{"compound": "CDO-type zeolite silica", "space_group": "Cmcm", "method": "r2SCAN meta-GGA", "hole effective mass along the c axis [m_e]": 1.3, "hole eff. mass (a direction) [m_e]": 3.0, "effective hole mass parallel to b [m_e]": 20}
{"compound": "Ta2O3(SeO3)2", "space_group": "P2_1/c", "method": "r2SCAN meta-GGA", "m_h* along [10−1] [m_e]": 9.5, "hole eff. mass (22° from bc-plane normal) [m_e]": 11, "effective hole mass parallel to b [m_e]": 13}
{"compound": "C2H5Li2NO6S", "space_group": "Pna2_1", "method": "r2SCAN+rVV10", "hole effective mass along the c axis [m_e]": 7.5, "hole eff. mass (a direction) [m_e]": 49}
{"compound": "TiTaVO6", "space_group": "P4_2nm", "method": "r2SCAN+U", "valence-band hole effective mass within the ab plane [m_e]": 8.6, "hole effective mass along the c axis [m_e]": 23}